SevenNet-0 (machine-learned potential) run on MgCdTe2 (space group P-4m2) finished: elastic constant C44 = 14.50 GPa, Poisson's ratio (Hill average) = 0.364, longitudinal speed of sound in a polycrystal = 3.335 km/s, transverse speed of sound in a polycrystal = 1.542 km/s, elastic Debye temperature = 157.5 K